DFT results

[rVV10] 1T-TiS2 (space group P-3m1), Li substituting for Ti (Li_Ti), 1 in every 9 substituted: ΔE_sub = 3.83 eV
[SOGGA11] post-perovskite MgGeO3, Co substituting for Ge (Co_Ge), 1 in every 6 substituted: ΔE_sub = 2.44 eV
[HSE06] CdAl4As4S (space group R3m), Ge substituting for Al (Ge_Al) (site 3 of 4), 1 in every 16 substituted (remark: doubtful: it includes the strain energy of another functional's geometry): ΔE_sub = 2.00 eV
[HSE06] titanium gallium phosphide (Ti6Ga2P) (space group P-62m), Hf substituting for Ti (Hf_Ti) (12-fold site), 1 in every 18 substituted: ΔE_sub = 0.51 eV
[SevenNet-l3i5 (machine-learned potential)] lanthanum iridium oxide (La2Ir2O7) (space group Fd-3m), F substituting for O (F_O) (next to 4 La), 1 in every 28 substituted: ΔE_sub = -0.66 eV
[LDA] ordered NbS0.5Se1.5 (space group P-6m2), Ta substituting for Nb (Ta_Nb) (site 1 of 3), 1 in every 12 substituted (remark: doubtful: it includes the strain energy of another functional's geometry): ΔE_sub = 0.10 eV
[rSCAN] calcium lanthanum niobium oxide (Ca2LaNbO6) (space group R3), S substituting for O (S_O) (next to 2 Ca, 1 La and 1 Nb), 1 in every 18 substituted (remark: doubtful: it includes the strain energy of another functional's geometry): ΔE_sub = 3.11 eV
[TM] YAu2Si2 (space group I4/mmm), In substituting for Si, 1 in 10 (remark: doubtful: it includes the strain energy of another functional's geometry): ΔE_sub = 0.79 eV
[rMS-RPBEl] titanium molybdenum carbide (TiMoC2) (space group R-3m), Pb substituting for Mo (Pb_Mo), 1 in every 7 substituted (remark: doubtful: it includes the strain energy of another functional's geometry): ΔE_sub = 6.83 eV
[HSE06] BaAg2BSe4 (space group I-42m), C substituting for B (C_B), 1 in every 4 substituted: ΔE_sub = 2.25 eV
[PET-MAD-S 1.6 (machine-learned potential)] CaMg6Y (space group P4/mmm), Li substituting for Mg (site 1 of 2), 1 in 24: ΔE_sub = 0.20 eV
[GGA-PBEsol] calcium tin oxide (Ca2SnO4) (space group Imma), Bi substituting for Sn (Bi_Sn), 1 in every 4 substituted: ΔE_sub = 2.40 eV